Calculated properties

crystal	space group	method	Im ε_inter at ħω = 3 eV	Im ε_inter at ħω = 5 eV
SrCu5As2	Immm	r²SCAN	11	7.4